According to HSE06-D3(BJ)//r²SCAN+rVV10, the reaction Mo(PhEt)(PhEt·H)* + H2 → MoH(PhEt)(PhEt·H)* + H* (with that H on an atom that held the fragment) on a-Ta2O5 at 4.7 OH nm⁻² with surface-bound O-Mo(PhEt)(PhEt·H)* from the bis(ethylbenzene)molybdenum + O-H* step that moves H onto a PhEt ring (1.27 nm² cell) (remark: not checked against measurements; a higher saddle may lie on the way; a lower path may exist; one patch of a glass that a learned potential made; the precursor's own reaction is doubtful; the reference surface isn't in its lowest form; the slab has a lower form; the surface rearranged as it relaxed) has a transition-state energy (relative to the separated reactants) of 1.09 eV.
According to r²SCAN+rVV10, the reaction O-H* + MoCl5 → O-MoCl4* + HCl at a full inhibitor layer of octylphosphonic acid (bound by OctPO3H2 + OH* → PC8H18O3* + H2O; 4.1 per nm²), less one molecule per cell, on amorphous SiO2 with 4.1 OH per nm² (1.45 nm² cell) (remark: an unconfirmed saddle; one patch of a glass that a learned potential made; the reference layer relaxed to a lower form; the slab has a lower form) has a Bader charge of the reacting O atom at the transition state of -1.43 e, a Bader charge of the reacting H atom at the transition state of 0.50 e, a Bader charge of the reacting Mo atom at the transition state of 2.25 e and a Bader charge of the reacting Cl atom at the transition state of -0.54 e.
According to optB88-vdW//r²SCAN+rVV10, the reaction O-H* + Hf(NMe2)4 → O-Hf(NMe2)3* + HNMe2 (Hf(NMe2)4 = tetrakis(dimethylamido)hafnium) at a full inhibitor layer of benzotriazole (bound by benzotriazole + OH* → C6H4N3* + H2O; 4.2 per nm²), less one molecule per cell, on amorphous HfO2 with 6.7 OH per 100 Å² of surface (1.19 nm² cell) (remark: not checked against measurements; a surface atom is drawn up, over an unknown barrier; one patch of a glass that a learned potential made) has a reaction energy (from the separated reactants to the adsorbed products) of 0.22 eV and a reaction energy (from the separated reactants to the separated products) of -0.37 eV.
According to transition-state theory on HSE06-D3(BJ)//r²SCAN+rVV10, the reaction MoO2Br* + H2 → (MoO2Br·H2)* (with its H-H bond parted) on product state of O-H* + MoO2Br2 → O-MoO2Br* + HBr on hydroxylated monoclinic ZrO2(-111) (4.5 bridging OH nm⁻²) (1.33 nm² cell, gas at 10 Pa) (remark: not checked against measurements; a structure isn't fully relaxed; its electronic state is in doubt; the product can fall back, so it assumes a further step that takes 1 s; with estimated vibrations) has a log10 of the net rate per site in s⁻¹, ignoring competing reactions (150 °C) of -15.7, a log10 of the net rate per site in s⁻¹, ignoring competing reactions (250 °C) of -12.2, a log10 of the net rate per site in s⁻¹, ignoring competing reactions (350 °C) of -9.9 and a log10 of the net rate per site in s⁻¹, ignoring competing reactions (450 °C) of -8.9.
According to transition-state theory on r²SCAN+rVV10, the reaction Mo(C6H6)2 → Mo(C6H6)* + C6H6 on TiN(111), with a full layer of O in the places of the next N, and H on one O in three (0.93 nm² cell, gas at 10 Pa) (remark: this method missed its lab check on sticking probabilities; a lower path may exist; a structure isn't fully relaxed) has a log10 of the net rate per site in s⁻¹, ignoring competing reactions (150 °C) of -9.1, a log10 of the net rate per site in s⁻¹, ignoring competing reactions (250 °C) of -7.2, a log10 of the net rate per site in s⁻¹, ignoring competing reactions (350 °C) of -5.9 and a log10 of the net rate per site in s⁻¹, ignoring competing reactions (450 °C) of -4.9.
At the transition-state theory on optB88-vdW//r²SCAN+rVV10 level, HfCl4 adsorbed on a full inhibitor layer of 1-hexene (bound by BuCHCH2 → C6H11* + ½ H2; 2.7 per nm²), less one molecule per cell, on clean copper (111) surface (1.48 nm² cell) (remark: not checked against measurements; the inhibitors move aside, over an unknown barrier; with estimated vibrations) shows a Arrhenius activation energy of molecular desorption (250 °C) of 1.27 eV, a log10 of the rate constant of molecular desorption in s⁻¹ (150 °C) of 1.7, a log10 of the rate constant of molecular desorption in s⁻¹ (250 °C) of 4.6 and a log10 of the rate constant of molecular desorption in s⁻¹ (350 °C) of 6.6.
At the transition-state theory on optB88-vdW//r²SCAN+rVV10 level, the reaction O-H* + MoO2Cl2 → O-MoO2Cl* + HCl at a full inhibitor layer of ethanol (bound by EtOH + OH* → C2H5O* + H2O; 3.4 per nm²), less one molecule per cell, on amorphous MoO3 with 4.1 OH per nm² (a model of molybdenum's native oxide) (1.46 nm² cell, gas at 10 Pa) (remark: not checked against measurements; from a constrained structure, not a true saddle; one patch of a glass that a learned potential made; with estimated vibrations) shows a log10 of the rate constant of the reaction from the adsorbed state in s⁻¹ (400 °C) of 7.6.
According to transition-state theory on r²SCAN+rVV10, the reaction MoO2Cl2 → MoOCl2(H)* + O* (in which the surface's Si-Ge bond parts, with what it took from the surface in brackets, with further changes of bonds) on Si0.5Ge0.5(100), with OH on each dimer's Si and H on its Ge, on alternate sides of the row (1.22 nm² cell, gas at 10 Pa) (remark: this method missed its lab check on sticking probabilities; a lower, reacted state exists; one random arrangement of the alloy; with estimated vibrations) has a log10 of the prefactor of the reaction from the adsorbed state in s⁻¹ (250 °C) of 12.2 and a log10 of the rate constant of the reaction from the adsorbed state in s⁻¹ (250 °C) of 3.2.
According to transition-state theory on optB88-vdW//r²SCAN+rVV10, the reaction Ru(chd)(CO)2* + H2 → RuH(CO)2(chd·H)* on AlN(0001), with NH2 on three in four of the top Al atoms and NH3 on the rest, carrying the product of Ru(chd)(CO)3 → Ru(chd)(CO)2* + CO (1.00 nm² cell, gas at 10 Pa) (remark: not checked against measurements; the polar slab has an unscreened field; the surface rearranged as it relaxed) has a log10 of the rate constant of the reaction from the adsorbed state in s⁻¹ (250 °C) of 8.4.
At the transition-state theory on r²SCAN+rVV10 level, the reaction C4H10O3P* + H2O → BuPO3H2 + OH* at a full inhibitor layer of butylphosphonic acid (bound by BuPO3H2 + H* → PC4H10O3* + H2; 5.1 per nm²) on Si(100)-2×1:H, with a single H on every dimer atom (1.18 nm² cell, gas at 10 Pa) (remark: this method missed its lab check on layers' densities and losses) shows a log10 of the rate constant of desorption of the gaseous product in s⁻¹ (250 °C) of 8.5 and a log10 of the reaction probability per collision (250 °C) of -10.3.
According to transition-state theory on optB88-vdW//r²SCAN+rVV10, the reaction [C8H17O3P]H* + RuO4 → [C8H17O3P]ORuO2(OH)* at a full inhibitor layer of octylphosphonic acid (bound by OctPO3H2 → PC8H18O3* + ½ H2; 5.7 per nm²) on clean ruthenium (0001) surface (1.57 nm² cell, gas at 10 Pa) (remark: not checked against measurements; with estimated vibrations) has a log10 of the net rate per site in s⁻¹, ignoring competing reactions (150 °C) of -6.6, a log10 of the net rate per site in s⁻¹, ignoring competing reactions (250 °C) of -5.4 and a log10 of the net rate per site in s⁻¹, ignoring competing reactions (350 °C) of -4.7.
At the transition-state theory on optB88-vdW//r²SCAN+rVV10 level, the reaction C8H20NSi* + H2 → SiMe2(nBu)(NMe2) + H* at a full inhibitor layer of butyl(dimethylamino)dimethylsilane (bound by SiMe2(nBu)(NMe2) → SiC8H20N* + ½ H2; 2.0 per nm²) on clean molybdenum (110) surface (1.54 nm² cell, gas at 10 Pa) (remark: r2SCAN+rVV10 missed its lab check on layers' densities and losses; a barrierless path may exist; a higher saddle may lie on the way) shows a log10 of the reverse rate constant in s⁻¹ (250 °C) of 7.6 and a log10 of the reaction probability per collision (250 °C) of -3.7.
According to transition-state theory on ωB97M-V//r²SCAN+rVV10, (cyclopentadienyl)tris(dimethylamido)hafnium adsorbed on a full inhibitor layer of octylphosphonic acid (bound by OctPO3H2 + NH2* → PC8H18O3* + NH3; 4.3 per nm²) on amorphous Si3N4 with 4.3 NH2 and 4.3 NH per 100 Å² of surface (1.16 nm² cell, gas at 10 Pa) (remark: not checked against measurements; one patch of a glass that a learned potential made; the slab has a lower form; with estimated vibrations) has a log10 of the equilibrium fractional coverage by the intact molecule, ignoring reactions (250 °C) of -9.3.
According to transition-state theory on HSE06-D3(BJ)//r²SCAN+rVV10, MoO2Cl2 adsorbed on a full inhibitor layer of butylphosphonic acid (bound by BuPO3H2 + OH* → PC4H10O3* + H2O; 1.4 per nm²), less one molecule per cell, on amorphous WO3 with an OH density of 4.1 nm⁻², as a model of native W oxide (1.46 nm² cell, gas at 10 Pa) (remark: not checked against measurements; one patch of a glass that a learned potential made; with estimated vibrations) has a log10 of the equilibrium fractional coverage by the intact molecule, ignoring reactions (400 °C) of -6.9.
At the rev-vdW-DF2//r²SCAN+rVV10 level, (cyclopentadienyl)trimethoxohafnium adsorbed on bare cubic-phase TaN(100) with a distortion (1.54 nm² cell) (remark: not checked against measurements; a structure isn't fully relaxed; its electronic state is in doubt; the ideal slab's distortion is peculiar to this cell) shows a molecular adsorption energy (negative if bound) of -3.92 eV.
At the r²SCAN+rVV10 level, W(CO)6 adsorbed on a full inhibitor layer of aniline (bound by aniline → C6H6N* + ½ H2; 2.7 per nm²) on bare W(110) (1.48 nm² cell) (remark: not checked against measurements) shows a molecular adsorption energy (negative if bound) of -0.63 eV.